{"formula": "Ge7Si3", "sg": "R3m", "case": "neutral Ge-on-Si antisite (site 3 of 3), 40-atom cell, Ge-rich", "xc": "DFT (PBE)", "remark": "doubtful", "energy of formation [eV]": 0.07}
{"formula": "novgorodovaite (CaCH₂O₃Cl)", "case": "neutral V_{Ca} center, 32-atom simulation cell, with respect to the elemental phases", "xc": "DFT (PBE)", "energy of formation [eV]": 7.55}
{"formula": "Ag5Pb2O6", "sg": "P-31m", "case": "neutral O vacancy, 26-atom cell, from the pure elements", "xc": "DFT (r2SCAN)", "energy of formation [eV]": 2.15}
{"formula": "Ga4Al2N3P3", "sg": "P3m1", "case": "neutral N vacancy (site 1 of 3), 36-atom cell, from the pure elements", "xc": "DFT (PBEsol)", "energy of formation [eV]": 1.99}
{"formula": "Sn2GeSiO8", "sg": "I-4", "case": "neutral Si-on-Sn antisite (4-fold site), 24-atom cell, from the pure elements", "xc": "r2SCAN+D3(BJ)", "remark": "doubtful: it includes the strain energy of another functional's geometry", "energy of formation [eV]": -0.62}
{"formula": "simple cubic Ge", "sg": "Pm-3m", "case": "neutral V_{Ge} center, 32-atom simulation cell, with respect to the elemental phases", "xc": "GFN1-xTB (tight binding)", "energy of formation [eV]": 0.00, "lab value": "Ge (Fd-3m): vacancy formation energy = 192.9 kJ/mol"}
{"formula": "rhodium nickel arsenide RhNiAs", "sg": "P4/nmm", "case": "neutral As_{Ni} center, 24-atom simulation cell, with respect to the elemental phases", "xc": "DFT (PBEsol)", "energy of formation [eV]": 3.68}
{"formula": "Ti-Nb-Ru compound TiNbRu₂", "sg": "Fm-3m", "case": "neutral V_{Nb} center, 32-atom simulation cell, with respect to the elemental phases", "xc": "rev-vdW-DF2", "energy of formation [eV]": 1.15}
{"formula": "hafnium zirconium oxide Hf₃ZrO₈", "sg": "P-42m", "case": "neutral V_{O} center (next to 1 Hf and 1 Zr), 48-atom simulation cell, with respect to the elemental phases", "xc": "DFT (PBE)", "energy of formation [eV]": 5.80}
{"formula": "B₆P", "sg": "R-3m", "case": "neutral V_{P} center, supercell of 28 atoms, under phosphorus-rich conditions", "xc": "SevenNet-l3i5 (machine-learned potential)", "energy of formation [eV]": 5.96}
{"formula": "AlN", "sg": "R-3m", "case": "neutral N vacancy, under +0.8% of biaxial strain in the (111) plane, 32-atom cell, N-rich", "xc": "vdW-DF", "remark": "doubtful: the cell isn't fully relaxed", "energy of formation [eV]": 6.85}
{"formula": "ScTiN2", "sg": "Pmmn", "case": "neutral N vacancy (next to 2 Sc and 4 Ti), 32-atom cell, from the pure elements", "xc": "SCAN", "remark": "doubtful: it includes the strain energy of another functional's geometry", "energy of formation [eV]": 3.82}
{"formula": "half-Heusler MgPtSb", "case": "neutral V_{Mg} center, 24-atom simulation cell, with respect to the elemental phases", "xc": "DFT (PBE)", "energy of formation [eV]": 2.16}
{"formula": "Mg-Sc-Ga compound MgSc₂Ga₂", "sg": "P4/mbm", "case": "neutral Mg_{Sc} center, 30-atom simulation cell, with respect to the elemental phases", "xc": "PET-OMat-S (machine-learned potential)", "energy of formation [eV]": 1.03}
{"formula": "hafnium zirconium titanium oxide HfZr₂TiO₈", "sg": "I-4", "case": "neutral V_{Zr} center (4-fold site), 24-atom simulation cell, with respect to the elemental phases", "xc": "MACE-MPA-0 (machine-learned potential)", "energy of formation [eV]": 14.14}
{"formula": "monoclinic HfO₂", "case": "neutral V_{Hf} center, supercell of 24 atoms, under oxygen-rich conditions", "xc": "DFT (r2SCAN)", "remark": "doubtful: it includes the strain energy of another functional's geometry", "energy of formation [eV]": 5.74}